layered hexagonal (held flat) AlN with Mg on 8.33% of the cation sites and Ti on 8.33% of the cation sites, clamped to the wurtzite phase's (0001) plane at -2% biaxial strain, one quasi-random Al40Mg4Ti4N48 cell by r2SCAN+rVV10 (remark: the same calculation in HSE06 missed its lab check) => calculated bandgap (counting any defect levels) 1.40 eV
gaseous Cu(O2CH)2, name: bis(formato)copper by CCSD(T)//ωB97X-D3(BJ) (remark: not checked against measurements; a large triples correction) => vertical IE 10.39 eV, adiabatic ionization energy 9.79 eV
C on O's site with added H near the interface of amorphous SiO2 on amorphous InGaZnO4, 2.2 Å into the amorphous InGaZnO4 from interface 2 by HISS (remark: one site in one model; one charge is only metastable; the glass itself may hold the carrier; includes a wider rearrangement of the stack; an unsure charge correction; the same calculation in HSE06 missed its lab check) => trap energy ET − EV for the +3/+2 transition, with respect to the a-InGaZnO₄ valence band 3.65 eV
cubic Y₂O₃, Hf–Hf complex (Hf_Y–Hf_Y), charge -1, spin 1/2, on the Y site with 6 O at a mean 2.28 Å and the Y site with 6 O at a mean 2.28 Å, about C1 symmetry, nucleus: Hf with 6 O at 2.01 to 2.20 Å, part of the defect, 3.45 Å from the atom with the most spin by r2SCAN on HSE06 geometries (remark: hardly checked against measurements for such a metal; the isotropic part lacks core polarization) => isotropic hyperfine coupling constant of ¹⁷⁷Hf 2.97 MHz, dipolar ¹⁷⁷Hf hyperfine coupling constant T (A∥ = a_iso + 2T) 0.14 MHz
gaseous Ru(allyl)I(CO), name: (allyl)(carbonyl)iodoruthenium by G0W0@ωB97X-D3(BJ)//ωB97X-D3(BJ) (remark: not checked against measurements) => vertical ionization energy from occupied level 1 (counted from the HOMO, degenerate levels as one) 8.5 eV, vertical ionization energy from occupied level 2 (counted from the HOMO, degenerate levels as one) 8.6 eV, vertical ionization energy from occupied level 3 (counted from the HOMO, degenerate levels as one) 9.0 eV, vertical ionization energy from occupied level 4 (counted from the HOMO, degenerate levels as one) 9.6 eV, vertical ionization energy from occupied level 5 (counted from the HOMO, degenerate levels as one) 10.2 eV, vertical ionization energy from occupied level 6 (counted from the HOMO, degenerate levels as one) 10.7 eV
MoSi₂ (I4/mmm), stoichiometric compound by RPBE + transition-state theory with r2SCAN vibrations (remark: the same calculation in r2SCAN missed its lab check on diffusion in compounds; may not be converged with the cell's size; a lower path may exist) => Ea of Si net-transport diffusivity (not tracer) at 300 °C, ⊥ c 2.64 eV, lg(D⊥c/(cm²/s)) of Si, net-transport non-tracer diffusivity, T = 100 °C -36.6, lg(D⊥c/(cm²/s)) of Si, net-transport non-tracer diffusivity, T = 300 °C -24.1, lg(D⊥c/(cm²/s)) of Si, net-transport non-tracer diffusivity, T = 400 °C -20.7
B on Si's site with added H near the interface of pseudomorphic Si0.75Ge0.25 on Si(001), 3.4 Å into the Si from interface 1 by HSE (remark: one site in one model) => M_tot (spin) for charge state 0 0.00 μ_B
gaseous PtOCl, name: chlorooxoplatinum by G0W0@ωB97X-D3(BJ)//ωB97X-D3(BJ) (remark: not checked against measurements; a ground state's spin is unsure; spin-contaminated) => vertical ionization energy from occupied level 13 (counted from the HOMO, degenerate levels as one) 14.2 eV, vertical ionization energy from occupied level 14 (counted from the HOMO, degenerate levels as one) 15.1 eV, vertical ionization energy from occupied level 15 (counted from the HOMO, degenerate levels as one) 15.8 eV, vertical ionization energy from occupied level 16 (counted from the HOMO, degenerate levels as one) 16.3 eV, vertical ionization energy from occupied level 17 (counted from the HOMO, degenerate levels as one) 16.6 eV, vertical ionization energy from occupied level 18 (counted from the HOMO, degenerate levels as one) 25.5 eV
α-Al2O3 (R-3c), C on Al's site next to Ge on Al's site, charge +1, spin 1/2, about C3 symmetry, nucleus: Al with 6 O at 1.82 to 2.16 Å, 2.99 Å from the atom with the most spin, mean of 3 alike by HSE (remark: the isotropic part lacks core polarization) => isotropic ²⁷Al HFCC 5.71 MHz, ²⁷Al anisotropic hyperfine constant b (A∥ = a + 2b) 1.17 MHz
zinc-blende GaAs, Li at an interstitial site, charge +1, Td symmetry, local vibrational mode: the only one, 3-fold degenerate by PBEsol at r2SCAN's lattice => harmonic mode frequency ω (64-site supercell, Brillouin zone sampled at one point) 381 1/cm
MoS2, recoiling S atom, 2H polytype, bonded to 3 Mo, 150-atom cell at 0 K, at r2SCAN+rVV10's lattice, kicked about 3° off the line of one of its bonds, towards that neighbour, 3° from pointing at a bonded neighbour, 47° from the c axis, on a line that passes 0.1 Å from the Mo atom 2.4 Å ahead, one trajectory after a recoil of 24.8 eV by r2SCAN molecular dynamics => recoil atom kinetic energy after 444.8 fs 0.22 eV, recoil atom kinetic energy after 661.67 fs 0.03 eV
gaseous SbH(iPr)2, name: hydridodiisopropylantimony by binary-encounter-Bethe (BEB) theory on G0W0 levels//ωB97X-D3(BJ) (remark: this method missed its lab check) => maximum total ionisation cross section by electron impact 23.6 Å²
gaseous Mg(NH2)(NEtMe), name: amido(ethylmethylamido)magnesium by G0W0@ωB97X-D3(BJ)//ωB97X-D3(BJ) (remark: not checked against measurements) => vertical ionization energy from occupied level 8 (counted from the HOMO, degenerate levels as one) 14.8 eV, vertical ionization energy from occupied level 9 (counted from the HOMO, degenerate levels as one) 15.1 eV, vertical ionization energy from occupied level 10 (counted from the HOMO, degenerate levels as one) 15.5 eV, vertical ionization energy from occupied level 11 (counted from the HOMO, degenerate levels as one) 15.8 eV, vertical ionization energy from occupied level 12 (counted from the HOMO, degenerate levels as one) 19.1 eV, vertical ionization energy from occupied level 13 (counted from the HOMO, degenerate levels as one) 21.2 eV
4H-SiC (P63mc), Mo on Si's site, 4H polytype, quasi-cubic (k) Si site, charge +1, 1 unpaired electron, no free-carrier scattering, 1e20 defects/cm³, 300 K, relaxation-time approximation by PBEsol (partly with r2SCAN force constants) + T-matrix and Boltzmann transport (remark: the same calculation in r2SCAN missed its lab check on dopants that give free carriers; the defect's scattering is probably a little low; leaves out scattering by the defect's spin or reorientation; rough, as its electronic state depends on the k-points; the force constants are rough; sensitive to a small gap between the defect's levels) => phonon frequency at 50% cumulative lattice thermal conductivity 2.3 THz, phonon mean free path Λ corresponding to a normalized cumulative thermal conductivity of 50% 1400 nm
amorphous In-Ga mixed oxide with a molar In-to-Ga ratio of 3:1, O atom (neighbours Ga at 1.93 Å (which has 4 O), In at 2.20 Å (5 O), In at 2.37 Å (5 O), In at 2.42 Å (6 O); 3.18 Å from the defect) at an O vacancy (charge 0; the missing O was bonded to 2 In and 2 Ga; nearest metals Ga at 1.7 Å, In at 2.3 Å, Ga at 2.4 Å, In at 2.5 Å and Ga at 3.5 Å) by LAK with a full core hole on r2SCAN geometries (remark: such values missed their lab check; a learned potential made the glass; the structure isn't a minimum in HSE06; it may ionize in a larger cell) => O K-edge XANES onset shift (same atom, with defect minus without) 0.64 eV, centre-of-gravity shift of the O K-edge absorption spectrum with respect to the same atom in the defect-free cell -0.14 eV
HfZrO4 (Pc), Sr on Hf's site next to a vacancy of O, polar orthorhombic phase, Hf and Zr in alternate (001) planes, charge -1, spin 1/2, on the O site with 2 Hf and 1 Zr at a mean 2.11 Å, about C1 symmetry, nucleus: O with 2 Hf at 2.09 to 2.33 Å and 2 Zr at 2.16 to 2.24 Å, 2.24 Å from the atom with the most spin by PBEsol on HSE06 geometries => ¹⁷O isotropic hyperfine coupling constant -12.0 MHz, anisotropic ¹⁷O hyperfine coupling constant b (A∥ = a + 2b) -4.42 MHz, integrated spin magnetization in the atom's Voronoi volume 0.074 electrons